First-principles data

crystal; space group; case; functional; ionisation energy [eV]
YBr3; R-3, No. 148; 2D sheet, 4 layers; MS-B86bl; 7.5
Sr2FeO3(001) surface; Immm, No. 71; 12.4 Å film; DFT (r2SCAN); 1.4